Task: estimate the r²SCAN+rVV10 result for the reaction O-SiF3* + H2O → O-SiF2(OH)* + HF (co-reactant's ligand exchange; following O-H* + SiF4 → O-SiF3* + HF; the grafted Si is bonded to one O of the surface) on OH-terminated α-cristobalite SiO2(101) with 4.9 OH nm⁻² as single silanols (slab area 1.63 nm² per cell) (remark: charges from the smooth valence density).
Answer: Bader partial charge q of the Si reaction center in the transition state 3.28 e and Bader partial charge q of the F reaction center in the transition state -0.80 e